Simulation summary

r2SCAN+rVV10 shifted to the HSE06 gap run on C₁₁H₁₂O₅ (Cc) finished: direct absorption onset at α = 1 μm⁻¹ = 4.91 eV, calculated energy difference ΔE (absorption onset minus band gap) = 0.08 eV, direct absorption onset at α = 10 μm⁻¹ = 4.92 eV, absorption coefficient at 589 nm from direct transitions = 0.00 per μm, ideal solar cell efficiency η (thickness L = 0.5 μm, direct absorption) = 0.0 %